With transition-state theory on CCSD(T)//PBE0-D3(BJ), we obtain for the gas-phase reaction GaCl2(NEtMe) → GaHCl2 + MeN=CHMe (remark: not checked against measurements) a log10[k∞(200 °C)/s⁻¹] of -5.8, a log10[k∞(300 °C)/s⁻¹] of -2.5 and a log10[k∞(400 °C)/s⁻¹] of -0.1.